Calculated properties

compound & case & method & dNN(Pt–As) at q = +2 [Å] & displacement of Pt from the lattice site in charge state +2 [Å] & dNN(Pt–As) at q = -2 [Å] & displacement of Pt from the lattice site in charge state -2 [Å] \\
\hline
luzonite Ga0.75Al0.25As & Pt_Al center, atomically ordered alloy & DFT-r2SCAN & 2.42 & 0.07 & 2.42 & 0.01 \\